{"compound": "(11-20)-oriented MgGeN2 surface", "space_group": "R-3m, No. 166", "system": "t_film = 8.9 Å", "method": "PBEsol", "CBM depth below vacuum [eV]": 3.79}
{"compound": "MgV2O6", "space_group": "C2/m", "system": "neutral O vacancy (2-fold site), 27-atom cell, from the pure elements", "method": "r²SCAN", "energy of formation [eV]": 4.39}
{"compound": "(11-20)-oriented Si5C surface", "space_group": "P3m1, No. 156", "system": "t_film = 7.2 Å", "method": "PW91", "DOS within ~0.2 eV of EF [states/eV per atom]": 0.195}
{"compound": "ordered BaZr0.5Ti0.5O3", "space_group": "P4mm, No. 99", "method": "PBE", "formation energy per atom [eV atom⁻¹]": -3.19}